According to HSE06 ΔSCF on r2SCAN geometries, a Ga atom (with a share of the trapped electrons; neighbours O at 1.87, 1.90 and 1.92 Å; nearest metal In at 2.64 Å; 1.58 Å from the defect) at an O vacancy (charge 0; the missing O was bonded to 1 In and 2 Ga; nearest metals Ga at 1.6 Å, In at 1.7 Å, Ga at 2.5 Å, Zn at 3.0 Å and Ga at 3.5 Å) in amorphous InGaZnO4 of low density (5.53 g/cm³) (remark: not checked against measurements; a learned potential made the glass) has a core-level Ga 2p binding-energy shift (relative to its element's mean in the defect-free film) of -0.51 eV.